formula, symmetry, system, theory, remark, result
elementary step Si₂H₆(ads) + F(ads) → SiH₃SiH₂(ads) + HF(ads) on the Si-terminated (101̄2) surface of TaSi₂, -, -, harmonic transition-state theory on rev-vdW-DF2, "this method missed its lab check on barriers; a lower path, on which other bonds change too, may exist; a much lower path may exist", "log10 of the backward rate constant in s⁻¹ (300 °C, per site at unit coverages) 1.1"
a-InGaZnO (In:Ga:Zn = 2:3:1), -, "Ga atom (bonded to 4 O; 3.98 Å from the defect) at interstitial H (charge -1; as H on metal; nearest metals Ga at 1.8 Å, In at 2.0 Å, Ga at 2.8 Å, Ga at 3.0 Å and Ga at 3.2 Å)", DFT-r2SCAN, "not checked against measurements; a learned potential made the glass; usually not the lowest form at this charge; without the cell's charged background, about 0.2 eV higher per unit of positive charge; with the core hole its sign may differ", initial-state Ga 1s binding-energy shift (relative to its element's mean in the defect-free film) 0.14 eV; initial-state Ga 1s binding-energy shift (relative to the same atom without the defect) -0.35 eV
p(2×2) asymmetric-dimer reconstruction of clean Ge(100), -, "Cl atom (bonded to Mo) of intact adsorbed MoO2Cl2, adsorbed at a surface density of 0.78 × 10¹⁴ per cm²", r²SCAN on r²SCAN+rVV10 geometries, "less sure, as electrons probably drifted into a level that the hole pulls down", "Bader charge of Cl (with the core hole, counting its charge) 0.10 e; adsorbate's gain of Bader electrons with the core hole (which overstates the charge transfer) 0.50"
"NH3 adsorbed on hydroxylated bixbyite Y2O3(111), with 3.1 bridging OH per nm²", -, "coverage 0.52 per nm², intact", ωB97M-V//r²SCAN+rVV10, not checked against measurements; a bond of the surface opens, adsorption energy (negative if bound) -0.84 eV
"As_Co in CoSi₂(110) (Co/Si-terminated, site depth 1.9 Å)", -, -, rev-vdW-DF2, "metastable, as a structure with a displaced host atom lies lower", height of As above the clean surface's top atoms -1.69 Å; displacement of As from the lattice site 0.24 Å; distance from As to the nearest Si 2.56 Å; Bader charge of As -0.92 e; largest displacement of a host atom 0.51 Å
CH₃C(C)C(C)CHCHCC* on Ru(0001), -, -, rev-vdW-DF2, this method missed its lab check, formation energy (against CH4(g) and H2(g)) 8.70 eV
W on Ga's site near the interface of amorphous SiO2 on amorphous InGaZnO4 (model 2), -, 2.5 Å into the amorphous InGaZnO4 from interface 1, DFT-r2SCAN, one site in one model; one charge is only metastable; the glass itself may hold the carrier; includes a wider rearrangement of the stack; the same calculation in HSE06 missed its lab check, transition level above valence band of amorphous InGaZnO4 (+3/+2) 2.20 eV
the gas-phase dissociation SnMe2(OH)2⁺ → SnMe(OH)2 + CH3⁺, -, -, ωB97M-V//ωB97X-D3(BJ), not checked against measurements, dissociation energy at 0 K 3.08 eV
N₂OSi₂, "Cmc2₁, no. 36", iridium substitutional on silicon, DFT-HSE06, -, "distance from the Ir atom to its nearest neighbour, O (charge +1) 1.79 Å; displacement of the Ir atom from the lattice site (charge +1) 0.24 Å; distance from the Ir atom to its nearest neighbour, O (charge 0) 1.88 Å; displacement of the Ir atom from the lattice site (charge 0) 0.30 Å; distance from the Ir atom to its nearest neighbour, N (charge -1) 1.99 Å; displacement of the Ir atom from the lattice site (charge -1) 0.43 Å"
the gas-phase reaction AlMe2(NHiPr) → AlMe2 + NHiPr, -, -, a collision-limit estimate on ωB97M(2)//PBE0-D3(BJ), not checked against measurements, log10 of an upper bound on the high-pressure rate constant in s⁻¹ (200 °C) -28.5; log10 of an upper bound on the high-pressure rate constant in s⁻¹ (300 °C) -20.0; log10 of an upper bound on the high-pressure rate constant in s⁻¹ (400 °C) -14.1
ferroelectric Pca2_1 Hf₀.₅Zr₀.₅O₂(001) film sandwiched between W(110) electrodes under short-circuit conditions, -, "8 cation planes thick, ordered alloy, bcc W strained to fit the film, abrupt single-domain model, polarization counted from cubic fluorite, with 1/2 O added for each outermost cation at its top interface, polarized away from the top interface, at the interface that the polarization points toward", r²SCAN+rVV10, not checked against measurements, distance from the film's outermost cations to the electrode's first plane 2.55 Å; buckling of the electrode's first plane 0.32 Å; Bader charge of the nearer half of the electrode -0.04 e/nm²; mean Bader charge of the film's outermost O -1.26 e; greatest height of the film's O beyond its outermost cations 0.90 Å
H_i in a-In-Ga-Zn-O (In:Ga:Zn = 1:4:1), -, "charge -1 (hydroxyl), O–Ga bond lengths 1.89 and 1.90 Å, H to next O 1.67 Å", DFT-r2SCAN, a learned potential made the glass; this method's wavenumbers just missed their lab check, harmonic O-H stretch wavenumber 2998 cm-1; O-H bond length 1.002 Å; Bader charge of H 0.62 e
Al₃Ti, "I4/mmm, no. 139", "Si dissolved, rich conditions defined by equilibrium with the elemental solids or by vacancy formation energies falling to zero, other intermetallic or compound phases disregarded", PBEsol on r²SCAN geometries, the same calculation in r2SCAN missed its lab check; this route is in doubt, "equilibrium activation energy of diffusion by Al vacancies, from its most stable site (Ti-rich) 2.83 eV; equilibrium activation energy of diffusion by Al vacancies, from its most stable site (Al-rich) 3.37 eV"
the gas-phase reaction In(NMe2)2(OiPr) → In(NMe2)(OiPr) + NMe2, -, -, ωB97M(2)//PBE0-D3(BJ), not checked against measurements, bond dissociation enthalpy at 298 K 233.9 kJ/mol
the reaction Al(acac)(CH3)2* → Al(CH3)2* + acac* on Al/Ir-terminated IrAl(110), -, acac: acetylacetonate, optB88-vdW//rev-vdW-DF2, "the same calculation in rev-vdW-DF2 missed its lab check; a bond is so stretched that an adsorbate may be little more than its pieces; the saddle has no imaginary mode on a rigid slab; the barrier may be far too high, as the path may not begin at the reactant's lowest pose; DFT didn't follow the whole path", activation barrier from the adsorbed reactant 1.37 eV
nitrogen substituting for oxygen in amorphous indium gallium zinc oxide (In:Ga:Zn = 1:2:1), -, "fourfold oxygen site, bonds before substitution 1.84 and 1.93 Å to Ga, 2.10 Å to In and 2.30 Å to Zn, εF at the CBM, ½N₂ and ½O₂ as references", HISS, "a learned potential made the glass; not checked against measurements, and a related check on crystals missed; one site in one model", formation energy (charge +1) 5.60 eV; formation energy (charge -1) 2.70 eV
"α-Al₂O₃(0001), hydroxylated, 15.3 bridging OH groups/nm²", -, "reaction O-H* + SiH(NMe2)3 → O-SiH(NMe2)2* + HNMe2 (first ligand exchange), 1.37 nm² simulation cell", ωB97M-V//r²SCAN+rVV10, r2SCAN+rVV10 missed its lab check on barriers; a more strongly bound state lies off this path, "activation barrier (from the adsorbed state) 1.38 eV; overall barrier (largest rise from any state to a later one, desorption included) 1.38 eV"
aqueous germanium–germanium bond oxidation in the Ge(GeH₃)(OH)₂–GeH₃ cluster model of Ge with peracetic acid as the oxidant, -, "with 3 extra water molecules treated explicitly, 1 mol L⁻¹ etchant, oxidation via a multistep mechanism", LC-ωPBE-D3(BJ)/SMD//B3LYP-D4, this method missed its lab check; the change with temperature is unreliable; ωB97M-V's barriers for Ge and SiGe are far above those from measured etch rates, "log10 of the Eyring rate per bond in s⁻¹ (80 °C, 1 mol/L of etchant) -9.1"
"polar orthorhombic (Pca21) ZrO2 with Al on 6.25% of the cation sites, Ga on 6.25% of the cation sites and compensating vacancies on 3.12% of the O sites", -, "stress-free, one quasi-random Zr28Al2Ga2O62 cell", DFT-r2SCAN, not checked against measurements; the polar phase is strongly distorted, lattice constant a 5.282 Å; lattice constant b 5.045 Å; lattice constant c 5.081 Å
isolated system of one neutral scandium atom and one neutral zinc atom, -, lowest-energy spin-unrestricted solution found, scalar-relativistic r²SCAN, -, expectation value of S² (0.2 Å apart) 3.76; expectation value of S² (0.25 Å apart) 3.76; expectation value of S² (0.3 Å apart) 3.76; expectation value of S² (0.35 Å apart) 0.76; expectation value of S² (0.4 Å apart) 0.76; expectation value of S² (0.45 Å apart) 3.77
"hydroxylated monoclinic HfO2(-111), with 2.3 terminal OH, 2.3 bridging OH and 2.3 H2O per nm²", -, "etch step HBr(g) → Br (on 1 Hf) + H (on 1 O) (HBr splitting its H-Br bond, starting over Hf and O), 1.31 nm² cell", ωB97M-V//r²SCAN+rVV10, not checked against measurements, "reaction energy (from the separated reactants to the product) -1.63 eV; energy of the same dissociation (from the separated reactants to its lowest product found, which may be bonded otherwise than in the equation) -1.64 eV"
clean silicon (001) 2×1 surface with SB steps of the rebonded type, -, "reaction SiH3CH3(g) → SiH2CH3* + H* (dissociative adsorption) at the two atoms of the upper terrace's last dimer (bare Si and bare Si), 4.73 nm² simulation cell", RPBE//r²SCAN+rVV10, "r2SCAN+rVV10 missed its lab check on barriers; the steps were kept buckled, though a level form with spins is lower in some methods", transition-state energy (relative to the separated reactants) 0.28 eV; reverse barrier 1.92 eV
"Mo (110), bare", -, "reaction SiMe2(nOct)(NMe2) → SiMe2(nOct)* + NMe2* (SiMe2(nOct)(NMe2) = (dimethylamino)dimethyl(octyl)silane), 1.54 nm² periodic slab model", RPBE//r²SCAN+rVV10, r2SCAN+rVV10 missed its lab check on barriers; crowded by its periodic images, activation barrier (from the adsorbed state) 1.15 eV; transition-state energy (relative to the separated reactants) 2.10 eV
isolated system of one neutral tin atom and one neutral osmium atom, -, "collision: head-on, energy: CM frame, electronic state: lowest found", scalar-relativistic r²SCAN, "not checked against measurements; lacks spin-orbit coupling, which matters here", distance of closest approach (at 1 eV) 1.946 Å; distance of closest approach (at 3 eV) 1.880 Å; distance of closest approach (at 10 eV) 1.731 Å; distance of closest approach (at 30 eV) 1.520 Å; distance of closest approach (at 100 eV) 1.245 Å
gas-phase ion-pair formation e⁻ + In(SiMe3)Cl2 → InCl2⁻ + SiMe3⁺ + e⁻, -, -, PBE0-D3(BJ)//ωB97X-D3(BJ), not checked against measurements, thermochemical threshold energy at 0 K 5.78 eV
Sc-doped zinc-blende AlN (12.5% of cations replaced), -, "zero external stress, random alloy modelled by one Al₄₂Sc₆N₄₈ SQS", HSE06 on r²SCAN+rVV10 geometries, this method missed its lab check, theoretical band gap (counting any defect levels) 4.44 eV
isolated Ag atom on a suspended pristine 1H-MoSe₂ monolayer, -, -, RPBE on r²SCAN+rVV10 geometries, the same calculation in r2SCAN+rVV10 missed its lab check, "binding energy (at its deepest site, against the free atom, positive if bound) 0.16 eV; energy relative to the free atom (at the transition state for passing through) 4.57 eV"
4H-CSi, -, "complex formed by a silicon monovacancy and an arsenic substitutional on silicon, 4H polytype, charge -1, spin 1, on the quasi-cubic site of Si and the quasi-cubic site of Si, about C1 symmetry, nucleus: Si with 4 C at 1.83 to 1.90 Å, 1.83 Å from the atom with the most spin, the higher in isotropic coupling's size of 2 such", r²SCAN on HSE06 geometries, -, net spin on the atom (in its Voronoi cell) 0.003 electrons
gas-phase reaction BiCl2(hmds) → BiCl2 + hmds, -, hmds: bis(trimethylsilyl)amido, ωB97M(2)//PBE0-D3(BJ), not checked against measurements, bond dissociation enthalpy at 298 K 275.1 kJ/mol
gas-phase ion-pair formation e⁻ + SiMe2(OMe)2 → SiMe(OMe)2⁺ + CH3⁻ + e⁻, -, -, B2GP-PLYP-D3(BJ)//ωB97X-D3(BJ), not checked against measurements, thermochemical threshold energy at 0 K 9.89 eV
H diffusion within the Σ5 symmetric tilt grain boundary with (310) boundary plane and [001] tilt axis in fcc Ag, -, -, DFT-r2SCAN, this method missed its lab check, "activation energy including any defect formation (along [001]) 0.09 eV; activation energy including any defect formation (along [1-30]) 0.17 eV; activation energy in the easiest direction minus the bulk's -0.09 eV; activation energy in the easiest direction minus the bulk's, plus the segregation energy -0.30 eV"
the gas-phase reaction GeH3(tBu) → GeH2 + isobutane, -, -, ωB97M(2)//PBE0-D3(BJ), not checked against measurements, reaction enthalpy at 298 K 135.9 kJ/mol